Computed values

[r2SCAN+rVV10] Ag3 Bi3 Ni1 Sc1 (P3m1, #156): mass per unit volume = 9.63 g cm⁻³, formation energy ΔE_cp relative to the most competing phases = 41 meV/atom, density of states at the Fermi energy = 0.19 per eV per atom
[r2SCAN+rVV10] Au2WSiTe5 (P-1): cell volume per atom = 27 Å^3/atom
[r2SCAN meta-GGA] K2Hg2O2(O2) (Cmmm): ion-clamped dielectric constant (r²SCAN) = 4.53
[r2SCAN+rVV10] Ir1 Pt1 Sb1 Si1 Sn1 (P2_1, #4): mass per unit volume = 11.32 g cm⁻³, formation energy ΔE_cp relative to the most competing phases = 56 meV/atom, cohesive energy (E_coh) = 5.49 eV per atom, density of states at the Fermi energy = 0.40 per eV per atom
[r2SCAN+U] Cu7Co17O32 (P-4m2): bulk modulus = 211 GPa
[r2SCAN+U] Ni1 O4 Sr2 (R32, #155): mass per unit volume = 5.21 g cm⁻³, formation energy ΔE_cp relative to the most competing phases = 110 meV/atom, density of states at the Fermi energy = 0.40 per eV per atom
[HSE06 hybrid DFT] Na1 O6 Ru1 Si1 Sr1 (F-43m, #216): magnetic moment per atom = 0.0 μ_B/atom
[r2SCAN+U] Fe3 Mo1 O6 (R3, #146): cell volume per atom = 11 Å^3/atom
[r2SCAN meta-GGA] Al9 Ga6 Ru1 Sc16 (I4/mmm, #139): enthalpy of formation = -0.6 eV per atom
[r2SCAN+rVV10] CoTa2S6 (P-1): enthalpy of formation = -0.9 eV per atom
[r2SCAN+U] Bi1 O4 W1 (P2_1, #4): cell volume per atom = 14 Å^3/atom
[r2SCAN meta-GGA] Cr1 Nb1 Sn4(010) surface (F222, #22): surface energy γ = 0.9 J/m2
[r2SCAN meta-GGA] Fe2Ni2Ir (I4/mmm): cell volume per atom = 12 Å^3/atom
[r2SCAN meta-GGA] C1 Fe6 W2 (Pmmm, #47): bulk modulus = 210 GPa
[r2SCAN meta-GGA] Al3 Lu1 Mn1 Y1 (P6_3mc, #186) (remark: the magnetic order is undecided): magnetic moment per atom = 0.6 μ_B/atom
[r2SCAN meta-GGA] Au1 Mg1 O3 Y1 (C2/m, #12): mass per unit volume = 5.95 g cm⁻³, formation energy ΔE_cp relative to the most competing phases = 160 meV/atom, cohesive energy (E_coh) = 5.46 eV per atom